| formula | system | method | remark | segregation energy relative to the same defect in bulk Al$_{3}$Sc (negative = favourable) [eV] |
|---|---|---|---|---|
| diffusion of the pair of substitutional Ru and a vacancy on Al sites along the coincidence interface of Al3Sc(111) with O-terminated α-quartz SiO2(0001) | periodic interface cell with 3:4 surface cells, 30° between the lattices, SiO$_{2}$ strain 1.7% × 1.7% | RPBE | the same calculation in r2SCAN missed its lab check; an idealized interface; a lower structure may exist | -2.29 |
| diffusion of the pair of substitutional Ti and a vacancy on Al sites along the Σ5 (310)[001] symmetric tilt grain boundary in L12 Al3Sc | - | r2SCAN meta-GGA | not checked against measurements; not relaxed in its magnetic state | -2.34 |
| diffusion of the interstitial F along the coincidence interface of Al3Sc(111) with Ta-terminated WC-type TaN(0001) | periodic interface cell with 1:4 surface cells, 0° between the lattices, TaN strain -1.6% × -1.6% | DFT (PBEsol) | the same calculation in r2SCAN missed its lab check; an idealized interface | -0.23 |